DFT results

DFT (PBEsol) predicts that Fe (iron) (Im-3m, No. 229) (in tension along [111], other stresses relaxed) (remark: functionals differ widely for this metal) has a true tensile stress (at 15% tensile strain) of 25.1 GPa, a true tensile stress (at 17.5% tensile strain) of 27.6 GPa, a true tensile stress (at 20% tensile strain) of 29.6 GPa and a true tensile stress (at 22.5% tensile strain) of 31.1 GPa.
scalar-relativistic r²SCAN gives a two-atom system of uncharged Y and La in free space (lowest electronic state found, classical scattering by the repulsive part of the potential, by centre-of-mass energy) (remark: not checked against measurements) a momentum-transfer cross section (at 100 eV) of 5.66 Å², a momentum-transfer cross section (at 300 eV) of 3.55 Å², a momentum-transfer cross section (at 1000 eV) of 1.91 Å² and a momentum-transfer cross section (at 3000 eV) of 1.02 Å².